{"formula": "thin melt-quenched Al2O3 film on hcp Ru(0001)", "case": "49×10¹⁴ atoms/cm² in the layer, 2-sample average, 101 Å² lateral cell", "xc": "r2SCAN + Boltzmann transport", "remark": "this method missed its lab check; a learned potential made the layer", "diffusivity of surface scattering, 1 - p (0 if perfectly specular)": 0.489, "Δρ·d per surface, thick-film limit [μΩ cm nm]": 3.50}
{"formula": "fcc Ir(100) with 7.6 O atoms per nm², deposited at random and annealed", "case": "mean of 2 samples, 118 Å² surface cell", "xc": "r2SCAN + Boltzmann transport", "remark": "this method missed its lab check", "diffusivity of surface scattering, 1 - p (0 if perfectly specular)": 0.704, "Δρ·d per surface, thick-film limit [μΩ cm nm]": 5.22}
{"formula": "fcc Rh(111) under a thin melt-quenched Ta layer", "case": "layer of 26 atoms per nm², mean of 2 samples, 100 Å² surface cell", "xc": "r2SCAN + Boltzmann transport", "remark": "this method missed its lab check; a learned potential made the layer; so thin a layer can crystallize, which makes the result depend on the cell; the samples are probably one ordered structure", "diffusivity of surface scattering, 1 - p (0 if perfectly specular)": 0.789, "Δρ·d per surface, thick-film limit [μΩ cm nm]": 4.09}
{"formula": "D022 Al3Ti(112) with one adsorbed C atom per cell", "case": "110 Å² surface cell", "xc": "r2SCAN + Boltzmann transport", "remark": "this method missed its lab check on pure metals", "diffusivity of surface scattering, 1 - p (0 if perfectly specular)": 0.895, "dρ/d(1/t) per surface in the thick-film limit, averaged over transport directions [μΩ cm nm]": 22.60, "resistivity size-effect coefficient per surface, Δρ × t, thick-film limit, transport along [11-1] [μΩ cm nm]": 27.98, "resistivity size-effect coefficient per surface, Δρ × t, thick-film limit, transport along [1-10] [μΩ cm nm]": 17.23, "diffuse electron scattering cross section per defect [Å²]": 22.7, "ρt (defective) − ρt (clean), scaled to an areal defect density of 1 nm⁻² [μΩ cm nm]": 5.73}
{"formula": "D022 Al3Hf(112) under a thin melt-quenched SiO2 layer", "case": "39×10¹⁴ atoms/cm² in the layer, 2-sample average, 116 Å² lateral cell", "xc": "PBEsol+SOC + Boltzmann transport", "remark": "the same calculation in r2SCAN missed its lab check on pure metals; a learned potential made the layer", "diffusivity of surface scattering, 1 - p (0 if perfectly specular)": 0.892, "dρ/d(1/t) per surface in the thick-film limit, averaged over transport directions [μΩ cm nm]": 23.84, "resistivity size-effect coefficient per surface, Δρ × t, thick-film limit, transport along [11-1] [μΩ cm nm]": 27.85, "resistivity size-effect coefficient per surface, Δρ × t, thick-film limit, transport along [1-10] [μΩ cm nm]": 19.84}
{"formula": "Al-terminated CsCl-type NiAl(100) roughened by a half-monolayer strip of its own atoms between two straight steps", "case": "neighbouring steps ca. 14.3 Å apart, surface area 82 Å² per cell", "xc": "r2SCAN + Boltzmann transport", "remark": "this method missed its lab check on pure metals", "diffusivity of surface scattering, 1 - p (0 if perfectly specular)": 0.512, "dρ/d(1/t) per surface in the thick-film limit, averaged over transport directions [μΩ cm nm]": 5.82, "surface-induced resistivity increment times thickness, Δρs·d, per surface (thick film, step-parallel transport along [010]) [μΩ cm nm]": 4.67, "surface-scattering resistivity × thickness per surface of a thick film, for transport across the steps along [001] [μΩ cm nm]": 6.97}
{"formula": "CsCl-type IrAl(110) with an ordered adlayer of one O atom per primitive surface cell", "case": "p(1×1) cell", "xc": "r2SCAN + Boltzmann transport", "remark": "this method missed its lab check on pure metals; the layer's order was imposed; the layer has no moiré or disorder to scatter from", "diffusivity of surface scattering, 1 - p (0 if perfectly specular)": 0.364, "dρ/d(1/t) per surface in the thick-film limit, averaged over transport directions [μΩ cm nm]": 15.82, "resistivity size-effect coefficient per surface, Δρ × t, thick-film limit, transport along [001] [μΩ cm nm]": 1.40, "resistivity size-effect coefficient per surface, Δρ × t, thick-film limit, transport along [1-10] [μΩ cm nm]": 29.84}
{"formula": "(111)-oriented fluorite-phase CoSi2, terminated by Si, with chlorine deposited at random positions (4.1 at./nm²) and annealed", "case": "avg. of 2 samples in a 147 Å² surface cell, top layer to next (Co) layer 0.77 Å as cut", "xc": "LAK + Boltzmann transport", "remark": "the same calculation in r2SCAN missed its lab check on pure metals", "diffusivity of surface scattering, 1 - p (0 if perfectly specular)": 0.818, "Δρ·d per surface, thick-film limit [μΩ cm nm]": 15.59}